Computed values

Calculations on the recoil ejection of Br from the surface of initially bare Al(111), then modified (added Br: 4.8 per nm²) (kick along the outward normal to the Br atom, which has 1 Br-Al bond to the surface and is outermost, 0.83 nm² cell at 0 K, one trajectory after a recoil of 3.912 eV, the departing fragment being the kicked atoms with any ligands that hung on them, less any that have broken away) with r²SCAN molecular dynamics yield a rise of the departing fragment (at 16.99 fs) of 0.52 Å, a rise of the departing fragment (at 36.05 fs) of 1.05 Å, a rise of the departing fragment (at 57.65 fs) of 1.56 Å, a rise of the departing fragment (at 81.03 fs) of 2.02 Å, a rise of the departing fragment (at 108.3 fs) of 2.50 Å and a rise of the departing fragment (at 143.36 fs) of 3.01 Å.
Calculations on the recoil ejection of HfF2 from the surface of F-substituted a-HfO₂ that started with 6.7 OH per nm², with 3.3 F per nm² replacing OH (HfF₂ (bridging ligands included) given a 13.9 eV kick normal to and out of the surface, 4 Hf-O and 1 F-Hf bonds to the surface, Hf lying 1.91 Å below the top atom, 1.19 nm² lateral cell, 0 K, one MD run, desorbing fragment = kicked atoms with retained ligands, minus any fragments that broke loose) with r²SCAN molecular dynamics (remark: may be off, as the trajectory didn't conserve energy well; a learned potential made the glass) yield a rise of the departing fragment (at 263.28 fs) of 3.51 Å.
Calculations on the recoil ejection of ZrF from the surface of initially bare monoclinic ZrO2(-111), then modified (O replaced by 2 F: 10.5 per nm²) (kick along the outward normal to the group ZrF as a whole with ligands that it shared with its neighbours, which has 3 Zr-O, 4 Zr-F and 1 F-Zr bonds to the surface and whose Zr lies 4.33 Å below the highest atom, 1.33 nm² cell at 0 K, one trajectory after a recoil of 19.78 eV, the departing fragment being the kicked atoms with any ligands that hung on them, less any that have broken away) with r²SCAN molecular dynamics (remark: may be off, as the trajectory didn't conserve energy well) yield a rise of the departing fragment (at 9.06 fs) of 0.52 Å, a rise of the departing fragment (at 19.05 fs) of 1.04 Å, a rise of the departing fragment (at 30.03 fs) of 1.54 Å, a rise of the departing fragment (at 41.61 fs) of 2.01 Å, a rise of the departing fragment (at 54.76 fs) of 2.51 Å and a rise of the departing fragment (at 68.85 fs) of 3.01 Å.
Calculations on the recoil ejection of Si(OH)2 from the surface of SiO₂(0001) (α-quartz) slab with a bare, siloxane-closed surface and 4.9 HF per nm² added (simulated at 0 K in a 1.44 nm² cell, one trajectory: Si(OH)₂ (2 Si-O bonds to the surface, Si 1.32 Å below the highest atom) kicked as a whole along the outward normal with 19.47 eV, the departing fragment being the kicked atoms plus any ligands held on them, less any that have broken away) with r²SCAN molecular dynamics yield a rise of the departing fragment (at 6.94 fs) of 0.53 Å, a rise of the departing fragment (at 14.11 fs) of 1.01 Å, a rise of the departing fragment (at 23.1 fs) of 1.52 Å, a rise of the departing fragment (at 34.56 fs) of 2.01 Å, a rise of the departing fragment (at 54.28 fs) of 2.50 Å and a rise of the departing fragment (at 81.61 fs) of 3.01 Å.
Calculations on the recoil ejection of GeH from the surface of Si0.5Ge0.5(100), with OH on each dimer's Si and H on its Ge, on alternate sides of the row (kick along the outward normal to the group GeH as a whole, which has 1 Ge-Ge and 2 Ge-Si bonds to the surface and whose Ge lies 2.12 Å below the highest atom, 1.22 nm² cell at 0 K, one trajectory after a recoil of 8.166 eV, the departing fragment being the kicked atoms with any ligands that hung on them, less any that have broken away) with r²SCAN molecular dynamics yield a rise of the departing fragment (at 11.8 fs) of 0.53 Å, a rise of the departing fragment (at 23.8 fs) of 1.02 Å, a rise of the departing fragment (at 38.8 fs) of 1.52 Å, a rise of the departing fragment (at 57.32 fs) of 2.00 Å, a rise of the departing fragment (at 82.86 fs) of 2.52 Å and a rise of the departing fragment (at 112.17 fs) of 3.02 Å.
With r²SCAN molecular dynamics, we obtain for the recoil ejection of AlF from the surface of AlN(0001), with three F for every four top Al atoms (kick along the outward normal to the group AlF as a whole with ligands that it shared with its neighbours, which has 3 Al-N, 1 Al-F and 1 F-Al bonds to the surface and whose Al lies 1.69 Å below the highest atom, 1.00 nm² cell at 0 K, one trajectory after a recoil of 13.12 eV, the departing fragment being the kicked atoms with any ligands that hung on them, less any that have broken away) a rise of the departing fragment (at 114.04 fs) of 3.53 Å and a rise of the departing fragment (at 145.39 fs) of 4.02 Å.
Calculations on the recoil ejection of AlF from the surface of reconstructed F-terminated amorphous Al₂O₃ (outward-normal kick to the whole AlF group incl. shared ligands, 4 Al-O, 1 Al-F and 1 F-Al bonds to the surface, Al 2.99 Å below the highest atom, 1.11 nm² cell, 0 K, one trajectory, 21.05 eV recoil, departing fragment = kicked atoms plus ligands that stayed on them, minus any that broke away) with r²SCAN molecular dynamics (remark: a learned potential made the glass) yield a rise of the departing fragment (at 55.93 fs) of 3.50 Å, a rise of the departing fragment (at 77.75 fs) of 4.02 Å, a rise of the departing fragment (at 95.45 fs) of 4.51 Å and a rise of the departing fragment (at 113.92 fs) of 5.00 Å.